A surface Rh atom (bonded to 9 Rh, and to Br of the adsorbate; 0.1 Å above the adsorbate-free surface's top heavy atom; one of 3 alike) beside intact adsorbed SiBr4 on bare Rh(111) (coverage 1.01 per nm²) was studied in PBEsol ΔSCF on r2SCAN+rVV10 geometries (remark: its lab check passed, but had no case like this; at best metastable, as a reacted form is lower), where its Rh 3d5/2 core-level binding energy (CLBE, Fermi-level reference, aligned to one measured peak) equals 306.85 eV and its rhodium 3d5/2 core-electron binding energy shift (ΔCEBE) from the same level in the substrate equals -0.37 eV. Within rev-vdW-DF2, a single N adatom on 1L-MoTe₂ (remark: not checked against measurements; the adatom is metastable, as it's lower once it enters or rearranges the surface) is found to have an energy of adsorption from the free atom (negative for stable adsorption) of -3.317 eV. Within hybrid DFT (HSE06), H interstitial in an amorphous In-Si mixed oxide (In:Si = 14:1 by moles of metal) (electron chemical potential at the CBM, ½H₂ as the reservoir) (remark: a learned potential made the glass; the activation energy is too high, to judge by measurements on In-Ga-Zn oxides) is found to have a standard deviation over samples of the minimum E_form plus long-range migration barrier, charge state +1 of 0.06 eV. Within DD-RSH-CAM, the Rh_{B} defect in c-boron arsenide (remark: less sure for a partly filled d or f shell) is found to have an E(0/+1) - E_VBM of 0.64 eV, an E_CBM - E(0/+1) of 1.16 eV, an E(-1/0) - E_VBM of 1.48 eV and an E_CBM - E(-1/0) of 0.32 eV. HCl-mediated Y–O bond scission in the Y₂O₃ model cluster YCl₂(H₂O)-OY(OH)₂(H₂O) in water (3 more waters included explicitly, 1 mol dm⁻³ etchant with its components already associated, metal first takes up the new ligand) was studied in ωB97M-V/SMD//B3LYP-D4 (remark: this method missed its lab check; the change with temperature is unreliable; the metal has fewer neighbors than in many solids, so may react far more easily than its film; the metal may hold too few waters; ωB97M-V's barriers on metals are below measured ones; forms with a further bridge, which can be much lower, were left out), where its ΔG‡ at 80 °C (maximum rise in G from the reactants or any prior minimum) equals 51.2 kJ/mol and its log10 of the Eyring rate constant per bond (s⁻¹) at 80 °C and 1 M preassociated etchant equals 5.3. Within r2SCAN on HSE06 geometries, Ti_{Hf}-Al_{Zr} in ordered Hf₀.₅Zr₀.₅O₂ (Pc) (polar orthorhombic phase, Hf and Zr in alternate (001) planes, charge 0, spin 1/2, about C1 symmetry, nucleus: Zr with 7 O at 2.03 to 2.46 Å, 2.46 Å from the atom with the most spin) (remark: a lower, rearranged state exists; the isotropic part is numerically unsure by about 3 MHz; the isotropic part lacks core polarization; in a test radical the isotropic part was over 25% off the all-electron value) is found to have a ⁹¹Zr Fermi contact term A_iso of 5.47 MHz. Be_{B}-Be_{B} in hexagonal boron nitride (at the measured lattice, charge 0, spin 1, about C1 symmetry, nucleus: B with 3 N at 1.42 to 1.44 Å, 1.42 Å from the atom with the most spin) was studied in DD-PBE0 on HSE06 geometries, where its ¹¹B Fermi contact term A_iso equals -11.4 MHz, its dipolar hyperfine coupling T of ¹¹B (A∥ = a_iso + 2T) equals 1.92 MHz, its e²qQ/h for ¹¹B equals 3.91 MHz and its spin density integrated over the atom's Voronoi cell equals 0.009 electrons. An O atom (bonded to 4 In; 3.34 Å from the defect) at interstitial H (charge -1; as H on metal; nearest metals In at 1.8 Å, In at 2.2 Å, In at 2.8 Å, In at 3.0 Å and In at 3.3 Å) in amorphous In-Zn oxide (In:Zn = 5:1) was studied in DFT (r2SCAN) (remark: not checked against measurements; a learned potential made the glass; the structure isn't a minimum in HSE06; usually not the lowest form at this charge; without the cell's charged background, about 0.2 eV higher per unit of positive charge; with the core hole its sign may differ), where its initial-state O 1s core-level binding energy shift relative to the O average in the defect-free film equals 0.08 eV and its initial-state O 1s core-level shift (CLS) from the same atom's binding energy in the pristine structure equals 0.02 eV. Within hybrid DFT (HSE06), Si_{Y}-Ca_{Y} in cubic yttrium oxide (Ia3̄) (charge -1, spin 1/2, on the Y site with 6 O at a mean 2.28 Å and the Y site with 6 O at a mean 2.28 Å, about C1 symmetry, nucleus: Y with 6 O at 2.22 to 2.68 Å, 3.89 Å from the atom with the most spin) (remark: this charge is never the stable one) is found to have a spin density integrated over the atom's Voronoi cell of 0.208 electrons, a s-projected spin magnetization within the atom's PAW sphere of 0.014 electrons, a p-orbital spin population in the atom's PAW sphere of 0.039 electrons, a d contribution to the site's PAW-sphere spin magnetisation of 0.085 electrons and a f-projected spin magnetization within the atom's PAW sphere of 0.003 electrons. the reaction Ru(CH2CHCHCH2)(PhEt)* + O* → Ru(cyclo[C(CHCH3)CHCHCHCHCH])(CH2CHCHCH2)* + OH* on Ru(0001) precovered with 7.5 O per nm² (1.59 nm² cell, PhEt: ethylbenzene) was studied in harmonic transition-state theory on RPBE//rev-vdW-DF2 (remark: an adsorbate's ring lies on the surface, and has nearly left its metal; an adsorbed state may be short-lived; the barrier may be far too high, as the path may not begin at the reactant's lowest pose; the barrier may be too low, as DFT didn't follow the whole path; may be too fast, as any rise to the separated fragments isn't counted), where its 200 °C forward rate constant per site at unit coverages, log10(k/s⁻¹) equals -3.4, its 300 °C forward rate constant per site at unit coverages, log10(k/s⁻¹) equals -0.6 and its 400 °C forward rate constant per site at unit coverages, log10(k/s⁻¹) equals 1.4. Within harmonic transition-state theory on rev-vdW-DF2, the reaction Co(CO)3(NO)* → Co(CO)2(NO)* + CO* on Co/Si-terminated CoSi(100) precovered with 13.7 Si per nm² (1.17 nm² cell) (remark: this method missed its lab check on clean surfaces' barriers; may be too fast, as any rise to the separated fragments isn't counted) is found to have a log10 of the reactive uptake coefficient per gas-surface collision at T = 300 °C of 0.0. oxygen vacancy (V_O) close to the interface between amorphous La₂O₃ and amorphous HfO₂ (a-HfO₂ side, 0.4 Å from interface 2, local coordination 3 Hf + 1 La, Fermi level at the valence band maximum of a-La₂O₃, O₂ molecule reference) was studied in hybrid DFT (HSE06) (remark: one site in one model; not converged with the cell's size; not checked against measurements), where its formation energy, charge state +1 equals 2.89 eV and its formation energy, charge state -2 equals 14.84 eV.